First-principles data

formula & symmetry & case & theory & remark & result & expt. \\
\hline
Ge3N4 & I-43d & - & PET-OMat-S (machine-learned potential) & - & energy relative to the P63/m structure 58.88 meV/atom & - \\
MoSeTe & - & atomically thin sheet, strained +1.5% along both in-plane axes & RPBE & doubtful & density of states within about 0.2 eV of the Fermi level 0.196 states/eV per atom & - \\
Al3BN4 & P3m1 & at 6 GPa & HSE06@PBE & - & calculated band gap 5.98 eV & - \\
NaAgMnF6 & P42nm & - & PBE+U & - & magnetic moment 0.33 μB/atom & - \\
CoPtGeSi & P21 & - & DFT-PBE & - & volume 14.2 Å³/atom & - \\
KCdCl3 & Pm-3m & - & DFT-PBE & - & density 2.974 g/cm³; mean distance to the nearest neighbour 2.838 Å; lattice constant a 5.241 Å; mean distance from the K site to its 12 nearest neighbours 3.706 Å & KCdCl3 (E24, Pnma): density 3.33 g/cm³ \\
ZnIn6GeN8 & P3m1 & - & mBJ & - & electron effective mass 0.10 m_e & - \\
Sr3Zr2O7 & I4/mmm & - & DFT-HSE06 & - & calculated smallest direct gap 5.032 eV & - \\
YVTe4 & P-6m2 & at 1.5 GPa & DFT-PBE & - & magnetic moment 0.17 μB/atom & - \\
ZrSe2 & - & sheet, +1.5% uniaxial strain in its plane, at right angles to a shortest lattice vector & GFN1-xTB (tight binding) & - & energy relative to the unstrained cell 1.339 meV/atom; uniaxial stress, positive in tension 0.656 N/m & - \\
PdCr2C2 & Immm & - & DFT-PBE & - & largest spin moment on one atom 0.830 μB & - \\
MgCdPb2O4 & Pm & under +5.4% shear between [001] and [010] & DFT-PBE & - & energy relative to the unstrained cell 1.810 meV/atom; shear stress 0.548 GPa & - \\